Simulation summary

crystal, symmetry, functional, result
GaMn2, Pnma, r²SCAN, Mn 3d PDOS at EF (states/eV/Mn atom) 0.62; Ga 4s PDOS at EF (states/eV/Ga atom) 0.041; Ga 4p PDOS at EF (states/eV/Ga atom) 0.28
Ba2GaO6Pt, R-3m, r²SCAN, Ba 5d PDOS at EF (states/eV/Ba atom) 0.058; Pt 5d PDOS at EF (states/eV/Pt atom) 1.35; Ga 4s PDOS at EF (states/eV/Ga atom) 0.002; Ga 4p PDOS at EF (states/eV/Ga atom) 0.030; O 2p PDOS at EF (states/eV/O atom) 0.40
La2MgPt2Zn3, Cm, r²SCAN, La 5d PDOS at EF (states/eV/La atom) 0.75; La 4f PDOS at EF (states/eV/La atom) 0.10; Pt 5d PDOS at EF (states/eV/Pt atom) 0.13; Zn 3d PDOS at EF (states/eV/Zn atom) 0.007
SrAu2Si, Cmcm, r²SCAN, Sr 4d PDOS at EF (states/eV/Sr atom) 0.40; Au 5d PDOS at EF (states/eV/Au atom) 0.075; Si 3p PDOS at EF (states/eV/Si atom) 0.41
Ca2Ni6As5, I4/mmm, r²SCAN, Ca 3d PDOS at EF (states/eV/Ca atom) 0.32; Ni 3d PDOS at EF (states/eV/Ni atom) 0.80; As 4s PDOS at EF (states/eV/As atom) 0.040; As 4p PDOS at EF (states/eV/As atom) 0.39
PuRu2, Fd-3m, r²SCAN, Pu 6d PDOS at EF (states/eV/Pu atom) 0.25; Pu 5f PDOS at EF (states/eV/Pu atom) 2.80; Ru 4d PDOS at EF (states/eV/Ru atom) 0.58
TiW2Se2S4, P3m1, r2SCAN+rVV10, Ti 3d PDOS at EF (states/eV/Ti atom) 0.38; W 5d PDOS at EF (states/eV/W atom) 0.030; Se 4p PDOS at EF (states/eV/Se atom) 0.052; S 3p PDOS at EF (states/eV/S atom) 0.008
Br5Re, P-1, r2SCAN+rVV10, Re 5d PDOS at EF (states/eV/Re atom) 1.17; Br 4p PDOS at EF (states/eV/Br atom) 0.35
Li2Nd2Si3, Cmcm, r²SCAN, Nd 5d PDOS at EF (states/eV/Nd atom) 0.26; Si 3p PDOS at EF (states/eV/Si atom) 0.12
Mg2MnNi2, Immm, r²SCAN, Mn 3d PDOS at EF (states/eV/Mn atom) 0.37; Ni 3d PDOS at EF (states/eV/Ni atom) 0.38
AlGa2Ni5, I4/mmm, r²SCAN, Ni 3d PDOS at EF (states/eV/Ni atom) 0.57; Ga 4s PDOS at EF (states/eV/Ga atom) 0.025; Ga 4p PDOS at EF (states/eV/Ga atom) 0.27; Al 3p PDOS at EF (states/eV/Al atom) 0.15
CaFe2O4-type NaO4Rh2, -, r²SCAN, Rh 4d PDOS at EF (states/eV/Rh atom) 0.35; O 2p PDOS at EF (states/eV/O atom) 0.12
CoIr4Rh3, C2/m, r²SCAN, Co 3d PDOS at EF (states/eV/Co atom) 0.99; Rh 4d PDOS at EF (states/eV/Rh atom) 0.99; Ir 5d PDOS at EF (states/eV/Ir atom) 0.92
Ti3Ta3Ge4, Amm2, r²SCAN, Ti 3d PDOS at EF (states/eV/Ti atom) 0.53; Ta 5d PDOS at EF (states/eV/Ta atom) 0.41; Ge 4s PDOS at EF (states/eV/Ge atom) 0.007; Ge 4p PDOS at EF (states/eV/Ge atom) 0.075
InPaPt6, P4/mmm, r²SCAN, Pa 6d PDOS at EF (states/eV/Pa atom) 0.018; Pa 5f PDOS at EF (states/eV/Pa atom) 0.10; Pt 5d PDOS at EF (states/eV/Pt atom) 0.022; In 5s PDOS at EF (states/eV/In atom) 0.007; In 5p PDOS at EF (states/eV/In atom) 0.098
CrMoW6, Cmmm, r²SCAN, W 5d PDOS at EF (states/eV/W atom) 0.29; Mo 4d PDOS at EF (states/eV/Mo atom) 0.35; Cr 3d PDOS at EF (states/eV/Cr atom) 0.69